First-principles data

Formula & System & Theory & Remark & Energy relative to the polar orthorhombic Pca2_1 film [meV per formula unit] \\
\hline
Pca2₁ ZrO₂ & epitaxially strained to the (011) plane of the polar phase at -1% biaxial strain, in its own lowest-energy orientation & r2SCAN meta-GGA & not checked against measurements & 0.0 \\
HfO₂, tetragonal, S.G. P42/nmc, cation sites 6.25% Y and 6.25% Nb & 0% biaxial strain relative to the polar phase's (001) plane, lowest-energy orientation for this phase, one Hf₂₈Y₂Nb₂O₆₄ SQS cell & r2SCAN meta-GGA & the same calculation in r2SCAN+rVV10 missed its lab check & 52.5 \\
Sc-substituted polar orthorhombic HfO₂ with Sc on 6.25% of cation sites and 1.56% of the O sites vacant to compensate it & -2% biaxial strain relative to the polar phase's (111) plane, lowest-energy orientation for this phase, one Hf₃₀Sc₂O₆₃ SQS cell & GGA-PBEsol & not checked against measurements & -1.1 \\
ZrO₂ in the tetragonal P42/nmc structure with La replacing 6.25% of the cations, charge-balanced by vacancies on 1.56% of the O sites & +2% biaxial strain relative to the polar phase's (111) plane, lowest-energy orientation for this phase, one Zr₃₀La₂O₆₃ SQS cell & r2SCAN meta-GGA & the same calculation in r2SCAN+rVV10 missed its lab check; the tetragonal cell is distorted, and is tetragonal only on average & -4.2 \\
tetragonal (P42/nmc) Hf₀.₅Zr₀.₅O₂ doped with 12.5 at.% Ce (cation basis) & -2% biaxial strain relative to the polar phase's (111) plane, lowest-energy orientation for this phase, one Hf₁₄Zr₁₄Ce₄O₆₄ SQS cell & DFT-LDA & the same calculation in r2SCAN+rVV10 missed its lab check; the tetragonal cell is distorted, and is tetragonal only on average & -8.1 \\
ZrO₂ + 6.25 at.% Ba (cation basis), orthorhombic Pbca, antipolar, with 3.12% of O sites empty to balance the dopant charge & 0% biaxial strain relative to the polar phase's (001) plane, lowest-energy orientation for this phase, one Zr₃₀Ba₂O₆₂ SQS cell & r2SCAN+rVV10 & not checked against measurements & -21.2 \\